Computed values

Compound & Symmetry & System & Method & Remark & Result \\
\hline
bare Ru(0001) & - & band of the symmetric Ru-C stretch of CH3 bonded to three Ru (one mode per cell) at the reacting site after the step OMe* → O* + CH3* (earlier: OMe is adsorbed alone), 1.0 nm² cell & r2SCAN+rVV10 & the product may have lower forms & mean length of the stretching bonds 2.289 Å; Cartesian force constant between the bond's two atoms (along the bond) 2.1 eV/Å² \\
amorphous phase of In-Ga-Zn-O with 1:1:2 cation stoichiometry & - & O atom (bonded to 2 In and 2 Zn; 2.05 Å from the defect) at an O vacancy (charge +2; the missing O was bonded to 4 Zn; nearest metals Zn at 1.9 Å, Zn at 2.2 Å, Zn at 2.4 Å, Zn at 2.7 Å and Zn at 2.9 Å) & HSE06 on r2SCAN geometries & such values missed their lab check; a learned potential made the glass & quadrupole coupling C_Q of ¹⁷O 1.64 MHz \\
NH3* → NH2* + H* on Mo(321) precovered with 7.2 Cl/nm² & - & A = 1.11 nm² & rev-vdW-DF2 & this method missed its lab check on clean surfaces' barriers & activation barrier from the adsorbed reactant 1.00 eV; reverse activation barrier from the separately adsorbed products 1.72 eV; energy of the transition state less that on the clean surface, both relative to the gas 0.37 eV \\
metallic rhodium & Fm-3m, No. 225 & potassium diffusion via vacancies, replacing rhodium, with a rhodium-site vacancy as its partner & DFT-r2SCAN & this method missed its lab check on differences between solutes & activation energy of diffusion with equilibrium vacancies 2.88 eV; activation energy of diffusion at a fixed vacancy concentration 1.04 eV \\
amorphous In-Ga-Zn oxide (In:Ga:Zn = 2:3:1) & - & O atom (neighbours Ga at 1.90 Å (which has 4 O), Zn at 2.03 Å (4 O), In at 2.08 Å (4 O), In at 2.41 Å (5 O); 2.58 Å from the defect) at an O vacancy (charge +2; the missing O was bonded to 4 In; nearest metals In at 2.0 Å, In at 2.3 Å, In at 2.3 Å, In at 2.4 Å and Ga at 3.8 Å) & r2SCAN with a full core hole & such values missed their lab check; a learned potential made the glass; includes a lasting rearrangement of the glass & shift of the onset of the O K-edge absorption (relative to the same atom without the defect) 0.02 eV; shift of the centroid of the O K-edge absorption (relative to the same atom without the defect) -0.24 eV \\
diffusion of the interstitial O in bulk Pnma NiSi & - & - & rev-vdW-DF2 & the same calculation in r2SCAN missed its lab check; some host atoms leave their sites in the lowest form & migration barrier 0.48 eV \\
a-SiO2 bearing 4.1 Si–CH3 groups per nm² & - & one impact of a neutral 50 eV Ar atom, incident along the normal, on a line that passes 0.98 Å from H 1.2 Å above the top and 1.54 Å from H 1.4 Å above the top, slab at 0 K & r2SCAN molecular dynamics & one trajectory, not a mean; a learned potential made the glass & closest approach of the projectile to any C atom 1.92 Å; closest approach of the projectile to any H atom 1.65 Å; closest approach of the projectile to any O atom 1.89 Å; closest approach of the projectile to any Si atom 1.82 Å \\
Cl-terminated Si0.5Ge0.5(100)-(2×1) surface with one Cl per dimer atom & - & etch step (*Ge)2SiCl2 + Cl(g) → (*Ge)SiCl3 + *Ge• (Cl• breaking the Si-Ge back bond, from the Si side; once the site has reacted with 1 Cl2), four-coordinate silicon site, initial bond distances 2.03 and 2.09 Å to chlorine, 2.37 and 2.43 Å to germanium, 1.22 nm² cell & HSE06-D3(BJ)//r2SCAN+rVV10 & this method missed its lab check on barriers; a higher saddle may lie on the way; includes the strain of a crowded layer; one random arrangement of the alloy; semilocal DFT tends to lower or remove radicals' barriers; the path was followed in a higher electronic state; the saddle covers only a later part of the step; the saddle may be that of another motion & activation barrier (from the adsorbed state) 0.02 eV \\
amorphous phase of In-Ga-Zn-O with 10:1:1 cation stoichiometry & - & Zn atom (neighbours O at 1.91, 2.02, 2.06, 2.17 and 2.30 Å; nearest metal In at 3.16 Å), pristine, quenched model 5 & LAK ΔSCF on r2SCAN geometries & not checked against measurements; a learned potential made the glass & core-level Zn 2p binding-energy shift (relative to its element's mean in the defect-free film) -0.23 eV \\
AlCpCl adsorbed on Al-terminated NiAl(100) & - & - & r2SCAN+rVV10//rev-vdW-DF2 & the same calculation in rev-vdW-DF2 missed its lab check; an adsorbate's ring lies on the surface, and has nearly left its metal & formation energy (against Al(s), CH4(g), HCl(g) and H2(g)) 2.89 eV \\
S replacing O near the interface of amorphous Al2O3 on a single MoS2 layer & - & interface 1, depth 3.6 Å into a-Al2O3, 3 aluminum neighbors & HISS & one site in one model; includes a wider rearrangement of the stack; not converged with the cell's size; the same calculation in HSE06 missed its lab check & transition level above valence band of monolayer MoS2 (+2/0) 0.94 eV \\
boron arsenide & F-43m, No. 216 & fully relaxed (110)[001] shear deformation & RPBE & not checked against measurements & engineering shear strain at the peak stress 23.2 % \\
Bi segregated to the coincidence interface between Cu(111) and Al-terminated wurtzite AlN(0001) & - & Γ = 1/0.72 atoms/nm², 13:9 interface supercell, twisted by 13.9°, AlN lattice strained -2.2% and -2.2% & DFT-r2SCAN & this method missed its lab check; an idealized interface, with no sites tried inside the AlN; the conductor would break within itself first & Rice-Wang change in the work of separation per solute atom (negative if embrittling) (solute on the Cu fracture surface) -1.88 eV; change in the work of separation per area (solute on the Cu fracture surface) -0.42 J/m² \\
Cl_O defect in melt-quenched amorphous InGaZnO4 (quench rate: 3 K/ps) & - & O site, defect-free cell: d(O–Zn) = 2.02, 2.10 Å, d(O–In) = 2.07, 2.12 Å & DFT-HSE06 & a learned potential made the glass; not checked against measurements; one site in one model; includes a lasting rearrangement of the glass & Fermi level, counted upwards from the conduction band minimum, at which the ion takes two electrons and parts into a neutral O vacancy and a distant ion (charge +1) 0.36 eV \\
anatase TiO2(101) with 7.8 HCl per nm² adsorbed on the clean surface & - & removal of one surface atom as TiCl4(g), cell area 1.16 nm² & HSE06//r2SCAN+rVV10 & not checked against measurements; a rebuilt layer, which a real surface needn't reach; an upper bound & removal energy (at the easiest site found, with any ligands taken from the surface) 1.46 eV \\
aqueous conversion of [VO(C2H5O7P2)(OH)(H2O)2]²⁻ (distorted octahedral, doublet, ligand bound by 2 phosphoryl O, protonated at alcohol O and phosphoryl O) to [VO(C2H5O7P2)(OH)(H2O)]²⁻ (square pyramidal, doublet, ligand bound by 2 phosphoryl O, protonated at alcohol O and phosphoryl O) & - & balanced by liquid water; ligand, in any protonation state: 1-hydroxyethane-1,1-diphosphonate & LC-ωPBE-D3(BJ)/SMD//B3LYP-D4 with no outer waters & not checked against measurements & standard Gibbs energy change at 25 °C 1.1 kJ/mol \\
the reaction MoF5* + SiH3* → MoF4* + SiH3F* on Si-terminated Mo5Si3(110) & - & - & harmonic transition-state theory on rev-vdW-DF2 & this method missed its lab check on barriers & log10 of the forward rate constant in s⁻¹ (200 °C, per site at unit coverages) -4.5; log10 of the forward rate constant in s⁻¹ (300 °C, per site at unit coverages) -1.3; log10 of the forward rate constant in s⁻¹ (400 °C, per site at unit coverages) 0.9; log10 of the backward rate constant in s⁻¹ (300 °C, per site at unit coverages) -2.4 \\
reaction SiOC(CH3)(CHC(CH3)(O))* → acac* + Si* on Co/Si-terminated CoSi2(110) & - & acac: acetylacetonate & rev-vdW-DF2 & not checked against measurements & reaction energy (each species adsorbed separately) -0.24 eV \\
HfZrO4 & Pc & C on O's site next to La on Zr's site, polar orthorhombic phase, Hf and Zr in alternate (001) planes, charge -1, on the O site with 2 Hf at 2.13 to 2.25 Å and 2 Zr at 2.13 to 2.26 Å & DFT-r2SCAN & such values missed their lab check & initial-state O 1s binding-energy shift from the perfect crystal (one atom 3.1 Å from the defect's centre) -0.29 eV; initial-state O 1s binding-energy shift from the perfect crystal (one atom 3.2 Å from the defect's centre, the lower in value of 2 sorts there) -0.55 eV; initial-state O 1s binding-energy shift from the perfect crystal (one atom 3.2 Å from the defect's centre, the higher in value of 2 sorts there) -0.37 eV; initial-state O 1s binding-energy shift from the perfect crystal (one atom 3.3 Å from the defect's centre) -0.21 eV; initial-state O 1s binding-energy shift from the perfect crystal (one atom 3.7 Å from the defect's centre) -0.37 eV \\
hexagonal La2O3 & P-3m1 & Ge on La's site next to interstitial O, charge +2, spin 1/2, about C1 symmetry, nucleus: La with 8 O at 2.31 to 3.20 Å, 2.58 Å from the atom with the most spin & r2SCAN on HSE06 geometries & the isotropic part lacks core polarization & isotropic ¹³⁹La hyperfine coupling a -9.55 MHz; axial ¹³⁹La hyperfine coupling b (A∥ = a + 2b) 1.95 MHz \\
Si30B8O72 glass (a borosilicate with cation ratio B:Si = 4:15) & - & reaction Si-O + NH3 → Si-NH2 + H-O of one molecule with one Si-O bond, at one 1.63 Å bond picked for a low transition state and for a low product, with the attacked Si bonded to 4 O, and the leaving O to 1 B and 1 Si at an angle of 137° to the bond, at the transition state & r2SCAN+rVV10 & the glass is a bond-switching model & imaginary wavenumber with the rest of the glass held still 79 cm-1; distance from the attacked Si to the leaving O 2.39 Å; distance from the attacked Si to the molecule's N 1.82 Å; distance from the molecule's N to the transferred H 1.07 Å; distance from the leaving O to the transferred H 1.58 Å \\
amorphous ternary oxide containing indium and gallium in a mole ratio of 3 to 1 & - & O atom (bonded to 2 In and 1 Ga at 1.81 to 2.16 Å), pristine, quenched model 7 & DFT-r2SCAN & such values missed their lab check; a learned potential made the glass & quadrupole coupling C_Q of ¹⁷O 5.57 MHz; field-gradient asymmetry η 0.36 \\
wurtzite gallium(III) nitride & - & boron–lithium complex (BGa–LiGa), spin-polarized, total moment 1 μB at charge state -1 and 0 μB at charge state -2 & DD-r2SCAN & - & transition level above valence band (-1/-2) 1.68 eV; transition level below conduction band (-1/-2) 2.01 eV \\
amorphous phase of In-Ga-Zn-O with 1:2:1 cation stoichiometry & - & In atom (neighbours O at 2.02, 2.14, 2.16, 2.21 and 2.25 Å; nearest metal Ga at 3.27 Å), pristine, quenched model 6 & HSE06 ΔSCF on r2SCAN geometries & not checked against measurements; a learned potential made the glass & core-level In 3d binding-energy shift (relative to its element's mean in the defect-free film) 0.02 eV \\
monoclinic gallia & - & iron–lithium complex (FeGa–LiGa), charge-state-specific ground-state geometry & DFT-r2SCAN & the supercell may bias an open shell's anisotropy; not checked against measurements & slope of the formation energy with tensile biaxial strain in the (001) plane (charge -2, Fermi level at the valence band top) -77 meV/%; slope of the formation energy with tensile strain under uniaxial stress along [100] (charge -2, Fermi level at the valence band top) -21 meV/% \\
tetragonal germanium oxide & - & hydrogen interstitial defect (H_i), defect charge +1, conc. 1E20 cm-3, temp. 300 K, relaxation-time approx., w/o free-carrier scattering & PBEsol (partly with r2SCAN force constants) + T-matrix and Boltzmann transport & the same calculation in r2SCAN missed its lab check on dopants that give free carriers; the defect's scattering is probably a little low & phonon frequency (below which 50% of the heat is carried) 3.8 THz; phonon mean free path (below which 50% of the heat is carried) 60 nm \\
the gas-phase oxidative addition Ru(C6H6) + CH4 → RuH(C6H6)(CH3) & - & - & CCSD(T)//ωB97X-D3(BJ) (ωB97X-V for some structures) & the same calculation in ωB97M-V missed its lab check on activation energies; spin-contaminated; a lower saddle may exist; a far lower saddle may exist; its basis overbinds saddles with such heavy atoms, so the barrier is probably too low & transition-state enthalpy at 298 K (relative to the separated reactants, singlet path, step 2 of 2) -0.4 kJ/mol \\
reaction WO2Cl2(g) + 2/3 NH3(g) → W(s) + 1/3 N2(g) + O2(g) + 2 HCl(g) & - & - & RPBE//rev-vdW-DF2 & this method missed its lab check, putting depositions too far uphill & electronic reaction energy 6.25 eV; reaction free energy with each gas at 1 bar (200 °C) 5.03 eV; reaction free energy with each gas at 1 bar (300 °C) 4.82 eV; reaction free energy with each gas at 1 bar (400 °C) 4.61 eV \\
the gas-phase insertion SiCl(CH3)3 + SiF2 → CH3Si(CH3)2SiClF2 & - & - & ωB97M-V//ωB97X-D3(BJ) & - & reaction enthalpy at 298 K -106.7 kJ/mol; Gibbs energy of reaction at 100 °C and 1 bar -46.8 kJ/mol; Gibbs energy of reaction at 200 °C and 1 bar -29.9 kJ/mol; Gibbs energy of reaction at 300 °C and 1 bar -13.1 kJ/mol; Gibbs energy of reaction at 400 °C and 1 bar 3.7 kJ/mol \\
zinc-blende gallium(III) arsenide & F-43m, No. 216 & tantalum substituting for gallium (TaGa), charge-state-specific ground-state geometry & DFT-HSE06 & - & change in formation energy at a hydrostatic volume change of -1.5% (charge +2, Fermi level at the valence band top) 82 meV; change in formation energy at a hydrostatic volume change of +1.5% (charge +2, Fermi level at the valence band top) -78 meV; change in formation energy at -2% biaxial strain in the (001) plane in the most favourable orientation (charge +2, Fermi level at the valence band top) 269 meV; change in formation energy at +2% biaxial strain in the (001) plane in the most favourable orientation (charge +2, Fermi level at the valence band top) 143 meV; change in formation energy at -1% strain under uniaxial stress along [110] in the most favourable orientation (charge +2, Fermi level at the valence band top) 145 meV; change in formation energy at +1% strain under uniaxial stress along [110] in the most favourable orientation (charge +2, Fermi level at the valence band top) 35 meV \\
Ge cluster model GeH2(OH)-GeH3 undergoing Ge-Ge oxidation by ClO⁻ in water & - & with 3 extra water molecules treated explicitly, 1 mol L⁻¹ etchant, oxidation via a multistep mechanism & ωB97M-V/C-PCM//B3LYP-D4 & this method missed its lab check; the change with temperature is unreliable; only the oxidant's O transfer was searched, and its Cl transfer may be much faster; ωB97M-V's barriers for Ge and SiGe are far above those from measured etch rates & log10 of the Eyring rate per bond in s⁻¹ (80 °C, 1 mol/L of etchant) -1.1 \\
gas-phase protonolysis TS for W(OH)3Br2 + H2O → W(OH)4Br + HBr & - & S = 1/2 pathway, step 1/2 & ωB97X-D3(BJ) & - & magnitude of the imaginary frequency 26 cm-1; total Hirshfeld charge on the first reactant's atoms -0.14 e; net spin population on the first reactant's atoms 0.98 \\